1. bare Co(0001), Cl atom (bonded to Ta) of intact adsorbed TaCl5, coverage 1.19 per nm²: r2SCAN+rVV10 d(Cl–Ta) 2.36 Å, height h above the top non-H atom of the adsorbate-free slab 4.5 Å